Simulation summary

Q: What does LAK on r2SCAN geometries give for an O atom (neighbours Ga at 1.84 Å (which has 3 O), Ga at 1.86 Å (4 O), In at 2.18 Å (6 O); 2.9 Å from the defect) at an O vacancy (charge +1; the missing O was bonded to 1 In, 1 Ga and 2 Zn; nearest metals Ga at 1.9 Å, Zn at 2.3 Å, In at 2.4 Å, Zn at 2.4 Å and In at 3.6 Å) in InGaZnO4 (amorphous) (remark: not checked against measurements; a learned potential made the glass; it may ionize in a larger cell; this form is never the stable one in HSE06)?
A: The oxygen-17 isotropic hyperfine coupling (HFC) is -48.2 MHz, the smallest-magnitude principal component of the oxygen-17 hyperfine interaction is -37.2 MHz, the intermediate-magnitude principal component of the oxygen-17 hyperfine interaction is -37.6 MHz and the largest-magnitude principal value of the ¹⁷O hyperfine tensor is -69.8 MHz.